First-principles data

According to r²SCAN, the (001) surface of LaSi3N5 (space group P212121) has an E$_{vac}$ − E$_{VBM}$ (semilocal DFT) of 5.22 eV and an E$_{vac}$ − E$_{CBM}$ (semilocal DFT) of 1.52 eV.

According to r²SCAN+rVV10, the (100) surface of W11MoO36 (space group P1) (against: TiO2) has an E$_{vac}$ − E$_{VBM}$ (semilocal DFT) of 9.83 eV and an E$_{vac}$ − E$_{CBM}$ (semilocal DFT) of 7.52 eV.